Calculated properties

[BEEF-vdW] Co5NiS8 in F-43m: density of states within about 0.4 eV of the Fermi level = 0.693 states/eV per atom
[HSE12s+SOC] Nb₄AlC₃ MAX phase, cadmium on the niobium site (CdNb) (3-fold site), 12.5% Cd doping: density of states within about 0.4 eV of the Fermi level = 0.242 states/eV per atom
[HSE06] Y₃C in Immm, orthorhombic: density of states within about 0.4 eV of the Fermi level = 0.814 states/eV per atom
[HSE06] CaAg₂IrF₈ in P2/m, monoclinic, neutral missing silver atom (VAg), 36-atom supercell: density of states within about 0.4 eV of the Fermi level = 0.136 states/eV per atom, spin polarisation near the Fermi level = -71.61 %, net spin moment of the cell = 4 μB, largest spin moment on one atom = 0.639 μB
[BEEF-vdW] TaNbW2Co12 in P3m1, neutral W vacancy (site 2 of 2), 48-atom cell: density of states within about 0.4 eV of the Fermi level = 1.034 states/eV per atom, spin polarisation near the Fermi level = -28.14 %, net spin moment of the cell = 21.19 μB, largest spin moment on one atom = 1.154 μB
[vdW-DF2] Ge₂Si₅C in P3m1, trigonal, gallium on the silicon site (GaSi) (site 3 of 5), 1 of 20 replaced: density of states within about 0.4 eV of the Fermi level = 0.104 states/eV per atom
[r²SCAN] PuRh₂Si₂ in I4/mmm, tetragonal (remark: not the ground state): density of states within about 0.4 eV of the Fermi level = 0.824 states/eV per atom, spin polarisation near the Fermi level = 51.07 %, largest spin moment on one atom = 4.944 μB
[r²SCAN] CaV₂B₆ in Immm, orthorhombic: density of states within about 0.4 eV of the Fermi level = 0.292 states/eV per atom, shear modulus (Hill average) = 174.4 GPa, Young's modulus (Hill average) = 408.7 GPa, Poisson's ratio (Hill average) = 0.172, longitudinal speed of sound in a polycrystal = 10.55 km/s, transverse speed of sound in a polycrystal = 6.640 km/s
[r2SCAN+D3(BJ)-ATM] L10 VIr in P4/mmm, Ag substituting for Ir, 1 in 16: density of states within about 0.4 eV of the Fermi level = 0.911 states/eV per atom
[r2SCAN+D4] BaZn₆Si₂ in P4/mmm, tetragonal, mercury on the zinc site (HgZn) (12-fold site), 1 of 24 replaced (remark: doubtful): density of states within about 0.4 eV of the Fermi level = 0.251 states/eV per atom
[HSE06] ScRhIn5 in P4/mmm: density of states within about 0.4 eV of the Fermi level = 0.280 states/eV per atom
[GAM] PtNi₃Ge₂ in P4mm, tetragonal, lead on the germanium site (PbGe) (next to 5 Ni and 4 Pt), 1 of 8 replaced: density of states within about 0.4 eV of the Fermi level = 0.322 states/eV per atom